Computed values

the gas-phase protolysis MoOF4 + CH3OH → MoO(CH3O)F3 + HF; ωB97M-V//ωB97X-D3(BJ) (remark: this method missed its lab check on transition metals' reaction enthalpies); Gibbs energy of reaction at 100 °C and 1 bar -1.3 kJ/mol; Gibbs energy of reaction at 200 °C and 1 bar -0.1 kJ/mol; Gibbs energy of reaction at 300 °C and 1 bar 1.1 kJ/mol; Gibbs energy of reaction at 400 °C and 1 bar 2.2 kJ/mol